| compound | case | theory | remark | Bader net atomic charge of the reacting Si at the saddle point [e] | Bader net atomic charge of the reacting H at the saddle point [e] |
|---|---|---|---|---|---|
| OH-terminated amorphous SiO$_2$ (4.1 OH nm⁻²) | reaction C2H5O* + H2O → EtOH + OH* at a full inhibitor layer of ethanol (bound by EtOH + OH* → C2H5O* + H2O; 3.4 per nm²), supercell area of 1.45 nm² | r2SCAN+rVV10 | one patch of a glass that a learned potential made; the slab has a lower form | 3.34 | 0.65 |